Computed values

When a surface Ti atom (bonded to 7 Si, and to N of the adsorbate; 0.1 Å above the adsorbate-free surface's top heavy atom) beside reacted Ti(NEtMe)4 (split into C9H24N3Ti (on Si and Ti) and C3H8N (on Ti)) on bare C54-phase TiSi2(001) (surface coverage 0.64 nm⁻²) is calculated with RPBE ΔSCF on r2SCAN+rVV10 geometries (remark: its lab check passed, but had no case like this; the thin slab distorts; the surface is metastable, as it has a lower form; other products may be lower), the XPS chemical shift of Ti 2p3/2 from the substrate component is 0.54 eV.

When a surface Ti atom (bonded to 5 O, and to Cl of the adsorbate; 0.8 Å below the adsorbate-free surface's top heavy atom) beside intact adsorbed SiMe3Cl on clean anatase TiO2(101) surface (surface coverage 0.86 nm⁻²) is calculated with PBEsol ΔSCF on r2SCAN+rVV10 geometries (remark: its lab check passed, but had no case like this; at best metastable, as a reacted form is lower; less sure for a transition metal in a compound), the XPS chemical shift of Ti 2p3/2 from the substrate component is -0.06 eV.